compound & symmetry & case & method & surface formation energy [J/m2] \\
\hline
MgPtCd & P63/mmc & (0001) surface & DFT-r2SCAN & 1.02 \\